Simulation summary

| formula | symmetry | theory | remark | result |
|---|---|---|---|---|
| tetragonal Li2LaCeO2Se2 | P4mm, tetragonal | r2SCAN | - | formation energy from the elements -2.66 eV atom⁻¹ |
| Ta3AuC2 | P63/mmc | r2SCAN | - | C-site Vzz 0.44 ×10²¹ V/m²; ηQ(C) 0.00 |
| K2NiF4-type Sr2CoO4 | - | r²SCAN+U | - | ratio of absorption cross-section to particle volume for a small sphere suspended in water at wavelengths of 400 to 700 nm 26 μm²/μm³; ratio of absorption cross-section to particle volume for a small sphere suspended in water at wavelengths of 700 to 1350 nm 12 μm²/μm³ |
| D022 titanium trialuminide | I4/mmm, tetragonal | r2SCAN | - | NN Al–Al separation 2.70 Å; shortest Ti–Al distance 2.70 Å |
| orthorhombic K4TlPu3O12 | Fmmm, orthorhombic | r2SCAN | - | effective mass of holes in the a direction 2.8 mₑ |
| rhombohedral K2ZrW3O12 | R-3m, rhombohedral | r2SCAN | - | mean Bader basin volume V_Bader of K 23.6 Å^3; mean Bader basin volume V_Bader of Zr 10.1 Å^3; mean Bader basin volume V_Bader of W 8.6 Å^3; mean Bader basin volume V_Bader of O 15.7 Å^3 |
| monoclinic KTlFeBr5 | C2/c, monoclinic | HSE06 | - | computed min. direct gap 2.53 eV; computed SOC-corrected band gap 2.47 eV |
| orthorhombic La6ZnGa5 | Immm, orthorhombic | r2SCAN | metallic, and in good metals electrons carry most of the heat | Pugh's ratio B/G 1.86; longitudinal acoustic velocity 3.82 km/s; S-wave velocity VS 2.14 km/s; Debye sound velocity vD 2.38 km/s; Debye temperature θD 237 K; minimum phonon thermal conductivity 0.50 W m⁻¹ K⁻¹ |
| monoclinic Pd2IrTe6 | C2/m, monoclinic | r²SCAN+rVV10 | - | ratio of absorption cross-section to particle volume for a small sphere suspended in water at wavelengths of 400 to 700 nm 18 μm²/μm³; ratio of absorption cross-section to particle volume for a small sphere suspended in water at wavelengths of 700 to 1350 nm 5.5 μm²/μm³ |
| LaNi9Ge4 | I4/mcm | r2SCAN | - | orbital-resolved DOS at EF for La 5d (eV⁻¹ per La atom) 0.72; orbital-resolved DOS at EF for La 4f (eV⁻¹ per La atom) 0.096; orbital-resolved DOS at EF for Ni 3d (eV⁻¹ per Ni atom) 0.87; orbital-resolved DOS at EF for Ge 4s (eV⁻¹ per Ge atom) 0.059; orbital-resolved DOS at EF for Ge 4p (eV⁻¹ per Ge atom) 0.46 |
| Ag5Si2S7 | Cc | r2SCAN | - | unscreened plasma frequency 0.87 eV; root-mean-square Fermi velocity 0.87 ×10⁵ m/s; ρ0λ product 64.3 ×10⁻¹⁶ Ω m²; lowest free-carrier plasma energy 0.82 eV; largest intraband plasma frequency 0.95 eV; product of resistivity and electron mean free path along the most favourable axis 53.0 ×10⁻¹⁶ Ω m² |
| sodalite-type Li4Ga3Si3O12Cl | - | r2SCAN | - | V/N 13.3 Å^3/atom |
| triclinic MnGa2Se3S | P1, triclinic | r2SCAN | - | Néel point 15 K; T_MFA 22 K; asymptotic Curie temperature -39 K; spin-wave bandwidth 3.1 meV; fastest spin-wave speed 2.5 km/s; minimum spin-wave velocity 0.35 km/s |
| monoclinic NaIrH2Cl8 | C2/m, monoclinic | r²SCAN+rVV10 | - | formation energy from the elements -0.85 eV atom⁻¹ |
| orthorhombic Ag2GeO4 | Fddd, orthorhombic | r2SCAN | - | Ag-site Vzz 6.45 ×10²¹ V/m²; ηQ(Ag) 0.27; Ge-site Vzz -3.02 ×10²¹ V/m²; ηQ(Ge) 0.94; Ge NQCC (absolute value) 14.3 MHz; highest nuclear quadrupole resonance frequency of germanium 2.21 MHz |
| orthorhombic Nb3Mn | Immm, orthorhombic | r2SCAN | - | imaginary dielectric function ε2 (interband only) at 0.5 eV 106; imaginary dielectric function ε2 (interband only) at 0.75 eV 85; imaginary dielectric function ε2 (interband only) at 1 eV 63; imaginary dielectric function ε2 (interband only) at 1.25 eV 51; imaginary dielectric function ε2 (interband only) at 1.5 eV 40; imaginary dielectric function ε2 (interband only) at 2 eV 27 |